Computed values

one-shot HSE06 on r²SCAN+rVV10 orbitals and geometries gives a free-standing (001) film of 6 cation layers cut from monoclinic (P21/c) HfO2 (2×1 cell, bare, doped with 2 In for Hf and 1 O vacancy per 53 Å² cell, dopants in the second cation layer) (remark: not checked against measurements) an E_sol(In) per In, bixbyite In2O3 absorbed, monoclinic HfO2 expelled of 0.913 eV per In.